We ran RPBE on the asymmetric Σ9 [1-10] tilt boundary in face-centred cubic rhodium with boundary plane (111) in one grain and (-1-15) in the other (remark: the same calculation in r2SCAN missed its lab check) and found that its GBE (grain boundary energy) is 1.116 J/m2.